With r2SCAN, we obtain for bismuth replacing vanadium (Bi$_{V}$) in V$_{2}$N [P$\bar{3}$1m] (rich limits set by the pure elements or spontaneous vacancies, ignoring other compounds) (remark: not checked against measurements) a heat of solution of bulk bismuth at the V-rich limit of 6.85 eV and a heat of solution of bulk bismuth at the N-rich limit of 5.21 eV.
With rev-vdW-DF2, we obtain for atomic I adsorbed on Si-terminated C54-TiSi2(111) precovered with 1.7 C6H6 per nm² (1.82 nm² cell) a d$_{min}$(I–Ti), adsorbate I to surface Ti of 2.99 Å.
With HISS, we obtain for N on O's site near the interface of amorphous HfO2 on amorphous InGa3Zn2O8 (2.3 Å into the amorphous InGa3Zn2O8 from interface 1, at a site bonded to 2 Ga + 1 In) (remark: one site in one model; includes a wider rearrangement of the stack; not converged with the cell's size; its depth differs with its charge; the same calculation in HSE06 missed its lab check) a Hubbard U of the defect level, U_eff, with q = +4 as the middle charge state of 1.60 eV and a Hubbard U of the defect level, U_eff, with q = +3 as the middle charge state of -0.04 eV.
Calculations on an O atom (bonded to 4 Zn; 3.98 Å from the defect) at an O vacancy holding one H (charge +1; as H on metal; the missing O was bonded to 1 Ga and 2 Zn; nearest metals Zn at 1.8 Å, Ga at 1.8 Å, Ga at 2.8 Å, Zn at 2.9 Å and Zn at 3.4 Å) in amorphous mixed oxide of indium, gallium and zinc in the atomic proportions 1:3:6 with r2SCAN (remark: such values missed their lab check; a learned potential made the glass) yield a ¹⁷O C_Q of 2.83 MHz and an EFG tensor asymmetry of 0.79.